DFT results

Formula & Symmetry & Theory & Calculated band gap [eV] \\
\hline
Ca$_{2}$MgPN & No. 123 & HSE06 & 0.3 \\
CuAg$_{2}$In$_{2}$ & No. 15 & r2SCAN & 0.0 \\
EuCo2(AsO4)2 & R-3 & HSE06 & 2.0 \\
SrZnNi(PO4)2 & P-1 & r2SCAN+U & 4.2 \\